Calculated properties

Compound  Method  Remark  Jump rate per path in the next-easiest direction after the easiest at 25 °C [s⁻¹]  Jump rate per path in the next-easiest direction after the easiest at 100 °C [s⁻¹]  Jump rate per path in the next-easiest direction after the easiest at 250 °C [s⁻¹]  Jump rate per path in the next-easiest direction after the easiest at 400 °C [s⁻¹]
individual Si atom on the (100) surface of Mo  transition-state theory on PBEsol  the same calculation in r2SCAN+rVV10 missed its lab check on barriers  3.6e-23  4.7e-16  6.1e-08  0.0019